First-principles data

Formula	System	Theory	Remark	Result
porous OSG (SiCOH) with CH3/Si = 2/3 (Si₂₇C₁₈O₄₅H₅₄ cell)	reaction Si-O + H2 → Si-H + H-O of one molecule with one Si-O bond, at one 1.63 Å bond picked as typical, with the attacked Si bonded to 3 O and 1 C, and the leaving O to 2 Si at an angle of 133° to the bond, at the transition state	r2SCAN+rVV10	the glass is a bond-switching model	attacked-Si Bader charge 3.06 e; Bader charge of the leaving oxygen -1.53 e; QTAIM charge of the molecule's attacking H atom -0.59 e; net atomic charge of the transferred H from Bader analysis 0.53 e
a-SiCN:H with 39 at.% H (modeled as Si₃₆N₂₂C₂₈H₅₄)	reaction Si-C + HCl → Si-Cl + H-C of one molecule with one Si-C bond, at one 1.89 Å bond picked for a low transition state and for a low product, with the attacked Si bonded to 1 H, 1 N and 2 C, and the leaving C to 1 H and 3 Si at angles of 90°, 110° and 146° to the bond, at the transition state	r2SCAN+rVV10	the glass is a bond-switching model; the highest of 2 saddles	attacked-Si Bader charge 2.67 e; Bader charge of the leaving carbon -1.43 e; Bader charge of the molecule-derived Cl -0.78 e; net atomic charge of the transferred H from Bader analysis 0.11 e